Calculated properties

Crystal	Space group	Theory	E_f [eV/atom]	measured
LiGaO2	I-42d	HSE06	-2.1	-
tetragonal NbMo2Al	#131	r²SCAN+rVV10	-0.3	-
monoclinic Zn5Sb2Br4	#5	r²SCAN+rVV10	-0.5	-
SrAsBr	P21/m	r²SCAN+rVV10	-1.7	-
KNa	P63/mmc	r2SCAN	0.0	-
KTaMoO6	Pm	r2SCAN	-2.5	-
cubic NaBaAu4	#216	r2SCAN	-0.5	-
hexagonal lutetium chloride	#176	r²SCAN+rVV10	-2.6	LuCl3 (C2/m): formation enthalpy = -234.5 kcal/mol (298 K, critical evaluation of experiments)
tetragonal LiPt2In	#123	PBEsol	-0.6	-
tetragonal Na4Mg4Bi3Sb	#99	r²SCAN+rVV10	-0.6	-
orthorhombic Y2AlSi2	#71	r2SCAN	-0.8	-
LuYAl2O6	Pmc21	r2SCAN	-3.6	-
Na5InO4	P-42m	r2SCAN	-1.4	-
rhombohedral SrPtCl6	#166	r²SCAN+D3	-1.5	-
orthorhombic potassium chlorite	#63	r²SCAN+rVV10	-0.8	-
tetragonal barium tetrafluoroborate	#87	r²SCAN+rVV10	-3.5	-
SnSeS	P-3m1	r²SCAN+rVV10	-0.5	-
hexagonal SrGa2As2	#194	r2SCAN	-0.8	-
Sc2InC	P63/mmc	r2SCAN	-0.7	-
monoclinic Cs3InGa2S6	#15	r²SCAN+rVV10	-1.2	-
hexagonal ThMn2Al3	#191	r2SCAN	-0.4	-
triclinic Cs9Mo6Re5O40	#1	r2SCAN	-2.1	-
Tc2Rh	Cmcm	r2SCAN	-0.2	-
PaSbO4	Cm	r2SCAN	-2.7	-